Computed values

Calculations on CaZn2Al (R-3m) (on the lattice of CaCu2Al) with DFT (r2SCAN) yield a density of states within about 0.2 eV of the Fermi level of 0.397 states/eV per atom, a mean Fermi velocity of 7.449 10⁵ m/s, a Drude plasma energy (mean over directions) of 5.984 eV, a Drude plasma energy (in the basal plane) of 6.417 eV, a Drude plasma energy (along c) of 5.005 eV and a resistivity times mean free path, ρλ (mean over directions) of 11.60 10⁻¹⁶ Ω m².

Calculations on BaCu3Si (barium copper silicide) (R3m) with hybrid DFT (HSE06) yield a density of states within about 0.2 eV of the Fermi level of 0.249 states/eV per atom.

With vdW-DF-cx, we obtain for the Sr-Pd-Zn-Ga compound SrPdZnGa2 (I-4m2) a density of states within about 0.2 eV of the Fermi level of 0.552 states/eV per atom.

Calculations on the Nb-Rh-Ga compound NbRh3Ga2 (P4/mmm) with DFT-LDA yield a density of states within about 0.2 eV of the Fermi level of 0.350 states/eV per atom.

With DFT (r2SCAN), we obtain for Sn4Se5 (tin selenide) (I4/m) (at the lattice parameters of Sn4S5) a density of states within about 0.2 eV of the Fermi level of 0.381 states/eV per atom.

With DFT-LDA, we obtain for YNiGe (yttrium nickel germanide) (P63/mmc) a density of states within about 0.2 eV of the Fermi level of 0.751 states/eV per atom.

Calculations on the Ru-Cu compound RuCu (I41/amd) with WC yield a density of states within about 0.2 eV of the Fermi level of 1.017 states/eV per atom and a mean Fermi velocity of 3.212 10⁵ m/s.

With PBEsol+D3, we obtain for NaTlSe2 (sodium thallium selenide) (R-3m) (at the lattice parameters of NaTlS2) a density of states within about 0.2 eV of the Fermi level of 0.102 states/eV per atom.

Calculations on Sr2HfAlO6 (strontium hafnium aluminum oxide) (Fm-3m) with DFT (r2SCAN) yield a density of states within about 0.2 eV of the Fermi level of 0.480 states/eV per atom.

Calculations on ordered Cs0.5Na0.5InSi (P4mm) with HSEsol yield a density of states within about 0.2 eV of the Fermi level of 0.121 states/eV per atom.

With DFT (r2SCAN), we obtain for ordered W0.5Mo0.5Co (Cmmm) (at the lattice parameters of TaMoCo2) a density of states within about 0.2 eV of the Fermi level of 0.631 states/eV per atom, a mean Fermi velocity of 4.502 10⁵ m/s, a largest spin moment on one atom of 0.000 μB, a Drude plasma energy (mean over directions) of 6.202 eV and a resistivity times mean free path, ρλ (mean over directions) of 7.915 10⁻¹⁶ Ω m².

With DFT (PBEsol), we obtain for Hf2WN3 (I4/mmm) a density of states within about 0.2 eV of the Fermi level of 0.433 states/eV per atom, a shear modulus (Hill average) of 116.2 GPa, a Young's modulus (Hill average) of 308.7 GPa, an elastic constant C11 of 517.5 GPa, an elastic constant C12 of 298.4 GPa and an elastic constant C13 of 110.6 GPa.

Calculations on the Nb-Ru-Cu-Al compound NbRuCuAl (F-43m) with DFT (r2SCAN) yield a density of states within about 0.2 eV of the Fermi level of 0.884 states/eV per atom, a mean Fermi velocity of 2.675 10⁵ m/s, a shear modulus (Hill average) of 49.11 GPa, a Young's modulus (Hill average) of 136.3 GPa, an elastic constant C11 of 230.1 GPa and an elastic constant C12 of 187.2 GPa.

With DFT (r2SCAN), we obtain for Nb2Pd (P4/nmm) (on the lattice of V2Pd) a density of states within about 0.2 eV of the Fermi level of 0.678 states/eV per atom, a Drude plasma energy (mean over directions) of 5.947 eV, a Drude plasma energy (in the basal plane) of 6.249 eV, a Drude plasma energy (along c) of 5.292 eV, a resistivity times mean free path, ρλ (mean over directions) of 7.944 10⁻¹⁶ Ω m² and a resistivity times mean free path, ρλ (in the basal plane) of 7.058 10⁻¹⁶ Ω m².

Calculations on Zr2As (zirconium arsenide) (I4/mmm) with rev-vdW-DF2 yield a density of states within about 0.2 eV of the Fermi level of 0.624 states/eV per atom.

Calculations on HfZr3Pd2 (P4mm) (at 2 GPa) with DFT-LDA yield a density of states within about 0.2 eV of the Fermi level of 0.655 states/eV per atom.